Computed values

Compound  Symmetry  System  Theory  Remark  Result  experiment
(10-10)-oriented NbTa<sub>2</sub>C<sub>3</sub> surface  P-3m1, No. 164  8.2 Å film  r²SCAN  -  WF 4.21 eV  -
ordered Ge<sub>0.4</sub>Si<sub>0.6</sub>  C2/m, No. 12  As at the Ge position (AsGe) (next to 1 Ge and 3 Si), 1 in 12  r²SCAN  -  substitutional energy 0.60 eV  -
vulcanite CuTe  Pmmn, No. 59  -  LDA (VWN)  -  theoretical E<sub>gap</sub> 0.00 eV  -
(110)-oriented MgO surface  Fm-3m, No. 225  22.3 Å film  GGA-PBEsol  -  E<sub>vac</sub> − E<sub>VBM</sub> 4.68 eV  MgO (Fm-3m): ionisation energy 6.7 eV (MIES)
Ag<sub>5</sub>Au<sub>3</sub>  P-6m2, No. 187  neutral Ag vacancy (VAg) (site 1 of 3), 24-atom cell, Ag-rich  GGA-PBE  doubtful  E<sub>f</sub> 0.69 eV  -
CsGeCl<sub>3</sub>  R3m, No. 160  -  SevenNet-0+D3(BJ) (machine-learned potential)  -  volume 30.3 A^3/atom  -
ordered CaSn<sub>0.5</sub>Ge<sub>0.5</sub>  Amm2, No. 38  In at the Sn position (InSn), 12.5% In  r²SCAN  -  length of lattice vector a 4.201 angstrom; cell length b 4.715 angstrom; unit-cell parameter c 11.16 angstrom; average distance from the impurity site to the 2 nearest atoms 2.764 angstrom; change in average atomic volume 0.176 %  -
(111)-oriented α-Li<sub>2</sub>O surface  -  10.5 Å film  MS2  -  E<sub>vac</sub> − E<sub>VBM</sub> 3.95 eV  -
Al<sub>6</sub>NbTi  C2/m, No. 12  neutral Al vacancy (VAl) (next to 8 Al, 3 Nb and 1 Ti), 24-atom cell  GGA-PBE  -  electronic density of states near the Fermi level (within about 0.4 eV) 0.504 states/eV per atom  -
L12 InAg<sub>3</sub>  -  Zn at the In position (ZnIn), 1 in 8  GGA-PBEsol  -  substitutional energy 0.11 eV  -
TlPbI3  Cmcm  -  HSE06@PBE  -  theoretical E<sub>gap</sub> 2.76 eV  band gap 2.3 eV
ordered W<sub>0.75</sub>Mo<sub>0.25</sub>Se<sub>2</sub>  Pmm2, No. 25  Cl at the Se position (ClSe) (site 3 of 4), 1 in 16  PBE+D3(BJ)  -  length of lattice vector a 3.263 angstrom; cell length b 12.75 angstrom; unit-cell parameter c 5.652 angstrom; average distance from the impurity site to the 3 nearest atoms 2.498 angstrom; change in average atomic volume -1.219 %  -
ordered W<sub>0.5</sub>Mo<sub>0.5</sub>Se<sub>2</sub>  Pmma, No. 51  -  PBE+D3(BJ)  -  directionally averaged hole effective mass (harmonic mean) 0.900 m_e  -
(100)-oriented BiNa<sub>2</sub>SbO<sub>4</sub> surface  C2, No. 5  11.8 Å film  GGA-PBE  -  electron affinity 3.89 eV  -
ZrCu5  F-43m  -  GGA-PBE  -  electronic density of states near the Fermi level (within about 0.4 eV) 0.452 states/eV per atom  -
VB  Fm-3m  (110) surface, 10.6 Å film  GGA-PBE  -  surface energy γ 3.95 J/m2  -